r2SCAN+rVV10 run on Re(0001) with a terrace Cl coverage of 5.7 nm⁻², etch step *ReCl2 + *Cl → ReCl3(g) (the Re is an adatom, and takes Cl from the terrace), 1.05 nm² surface cell finished: r(Re-Cl) at the TS, bond formed = 2.55 Å, Re-Cl distance at the transition state, a bond that the reaction breaks, shorter of two = 3.00 Å, Re-Cl interatomic distance at the saddle point, longer of two bonds the reaction breaks = 4.50 Å, ω_imag at the TS, lower bound on its absolute value = 79 cm^-1